DFT results

| compound | symmetry | case | functional | remark | result |
|---|---|---|---|---|---|
| Ag5Ni | Cmmm | biaxially strained by -0.75% in the (001) plane | DFT-r2SCAN | - | volume 16.0 Å³ per atom |
| B2CdO6Si | R-3 | in the unit cell of CdB2GeO6 | LDA+U | - | computed band gap 3.56 eV |
| ordered MgS0.4Se0.2Te0.4 | R3m | - | optB86b-vdW | doubtful: it includes the strain energy of another functional's geometry | formation energy -1.19 eV per atom |
| RuTe2Ti6 | P-62m | - | DFT-PBEsol | - | elastic constant C33 199.9 GPa; elastic constant C44 74.59 GPa; Poisson's ratio (Hill average) 0.306; longitudinal speed of sound in a polycrystal 5.614 km/s; transverse speed of sound in a polycrystal 2.966 km/s; elastic Debye temperature 381.6 K |
| SrLiZn | P4/nmm | - | DFT-PBEsol | - | lowest optical phonon at the zone centre (negative if imaginary) 65.33 cm⁻¹ |
| CoPdW | Cmcm | - | DFT-r2SCAN | - | lowest optical phonon at the zone centre (negative if imaginary) 87.56 cm⁻¹ |
| CF2N2Sr2 | P-3m1 | +1% [1-100] uniaxial strain, lateral dimensions fixed | DFT-PBEsol | - | computed band gap 3.73 eV |
| ordered Ba0.75Ca0.25Se | Cmmm | in the unit cell of Ba3CaTe4 | AM05 | - | computed band gap 2.17 eV |
| pyrochlore scandium disilicate | Fd-3m | at 2 GPa | DD-r²SCANH | - | computed band gap 6.79 eV |
| AuCa2Mg | P4/mmm | - | PET-OMAD-S (machine-learned potential) | - | elastic constant C44 29.55 GPa; Poisson's ratio (Hill average) 0.284; longitudinal speed of sound in a polycrystal 3.577 km/s; transverse speed of sound in a polycrystal 1.966 km/s; elastic Debye temperature 222.1 K |
| MoNb2TaTi2 | Cmmm | - | MACE-MPA-0 (machine-learned potential) | - | volume 17.3 Å³ per atom |
| Ga2TiZn | C2/m | - | DFT (LDA) | - | density of states within about 0.4 eV of the Fermi level 0.319 states/eV per atom |
| BrF4Li | I-4 | - | DFT-r2SCAN | - | lowest optical phonon at the zone centre (negative if imaginary) 122.7 cm⁻¹; mean electronic relative permittivity 2.287; long-wavelength refractive index (mean over directions) 1.512; birefringence (extraordinary less ordinary index) -0.270 |
| BaMnOSb2Ti | Pmmm | - | DFT-r2SCAN | - | formation energy -1.33 eV per atom |
| ordered MgAg2SiSe0.5S3.5 | Pm | - | DFT-r2SCAN | - | transverse speed of sound in a polycrystal 2.067 km/s; elastic Debye temperature 247.6 K |
| zinc metagermanate (ZnGeO3) | Amm2 | - | DFT-r2SCAN | - | formation energy -1.71 eV per atom |